First-principles data

At the rev-vdW-DF2//r2SCAN+rVV10 level, the removal of one surface atom as HfF4(g) on fluorinated m-HfO₂(001) [7.6 bridging F nm⁻², 5.7 O nm⁻² → 2 F each] (1.05 nm² supercell) (remark: not checked against measurements; an upper bound; the starting surface has a lower form) shows an E_rem, lowest value among the sites found, any ligands sourced from the surface of 2.79 eV.
At the DD-r2SCAN level, the Y–B complex (Y_Hf–B_Si) in zircon-type HfSiO₄ (minimum-energy configuration at every charge state) (remark: the pair may not be bound; not checked against measurements) shows a (1-/2-) CTL above the VBM of 2.34 eV, a dε(-1/-2)/dP, referenced to the VBM of 3 meV/GPa and a linear pressure coefficient of E_CBM − ε(-1/-2) of 21 meV/GPa.